Computed values

Crystal  Case  Theory  Remark  Cu kinetic energy perpendicular to the surface at 14.01 fs [eV]  Cu kinetic energy perpendicular to the surface at 25.89 fs [eV]  Cu kinetic energy perpendicular to the surface at 41.42 fs [eV]  Cu kinetic energy perpendicular to the surface at 58.59 fs [eV]  Cu kinetic energy perpendicular to the surface at 74.61 fs [eV]  Cu kinetic energy perpendicular to the surface at 97.49 fs [eV]
(111)-oriented copper with 6.1 × 10¹⁴ fluorine atoms/cm² added to its bare surface  recoil ejection of Cu from the surface, out-of-plane outward kick to Cu, recoil energy 5.739 eV, surface bonds 9 Cu-Cu and 1 Cu-F, 1.44 Å below the highest atom, 0.66 nm² cell, T 0 K, one MD run  r2SCAN molecular dynamics  may be off, as the trajectory didn't conserve energy well  5.06  4.13  3.46  2.74  2.15  1.52